DFT results

We ran r2SCAN on Y2Zn15Ga2 in R-3m and found that its mean imaginary dielectric constant ε₂ due to interband transitions at wavelengths of 800 to 2500 nm is 48.